Calculated properties

When Cu6GaPt [P-6m2] is calculated with r2SCAN-L (remark: doubtful: it includes the strain energy of another functional's geometry), the energy of formation is -0.11 eV/atom.